DFT results

r²SCAN+rVV10 gives rhombohedral Al2O3(0001) on top of RuGa2(001) a work of separation of 1.47 J m⁻², a minimum distance across the interface d_min of 2.49 Å and an interfacial dipole shift of -0.87 eV.
r²SCAN+rVV10 predicts that the In(101)/SrO-terminated SrTiO3(001) interface has a separation between the metal and substrate slabs of 2.73 Å.
r²SCAN+rVV10 with HSE06 band edges predicts that MoSeTe/PtSTe bilayer (remark: this method failed a lab check: barrier for holes) has a hole barrier from PtSTe into MoSeTe of 0.091 eV.
r²SCAN+rVV10 predicts that I-42d ZnSnAs2(100) on F-43m GaAs(100), fit 2 (remark: not checked against measurements) has a hole barrier from ZnSnAs2 into GaAs of 0.11 eV and an electron barrier from GaAs into ZnSnAs2 of -0.53 eV.
r²SCAN+rVV10 gives Cu(111) on LaAlO3(11−20) (rhombohedral perovskite structure) (remark: this method failed a lab check: a work of adhesion's change between two substrates) a work of separation of 1.10 J m⁻², an effective work of adhesion min(W_sep, 2γ_metal) of 1.10 J m⁻² and a contact angle θ of 114 degrees.
r²SCAN+rVV10 gives MoSi2(110) on top of TeO2(110) a minimum distance across the interface d_min of 1.70 Å and an interfacial dipole shift of -0.03 eV.
DFT (r2SCAN) predicts that interstitially incorporated F at the boundary between C49-TiSi2(021) and the Si(110) substrate (0.6×10¹⁴ per cm²) (remark: another sort of site lies lower; an idealized interface; this method failed its lab check) has a change in the conduction-band Schottky barrier with dopant segregation (doped − undoped) of -0.05 eV.
r²SCAN with HSE06 band edges gives the interface between ZrN and Si(100) (remark: this method failed its lab check) an electron injection barrier of 0.32 eV and a hole injection barrier of 0.80 eV.